DFT results

TiTeHBr (space group R3m) by rVV10 → lowest zone-center optical phonon frequency (negative if imaginary) 98.61 cm^-1
Ag2KRbSe2 (space group P-3m1) by DFT (LDA) (remark: doubtful: the gap is so narrow that the bands may be inverted) → conduction-band effective mass 0.04 m₀
CsCl-type potassium hydride (space group Pm-3m) by optPBE-vdW (remark: without LO-TO splitting) → highest-frequency Γ mode without LO–TO splitting 408 cm^-1
Y4GaInN6 (space group Cm) by DFT-r2SCAN → reciprocal of the direction-averaged inverse hole effective mass 0.562 m₀
As4Se3 (tetraarsenic triselenide) (space group R-3m), at p = 3 GPa by vdW-DF3-opt1 → V/N 21.2 Å^3/atom
Hg3STe2 (space group C2) by DFT-HSE06 → computed minimum direct energy gap 1.580 eV
SnZnTi2 (space group I4/mmm) by HSE12 (remark: without LO-TO splitting) → highest-frequency Γ mode without LO–TO splitting 269 cm^-1
WZrSe2Te2 (space group P-6m2) by rVV10 (remark: doubtful) → V/N 25.3 Å^3/atom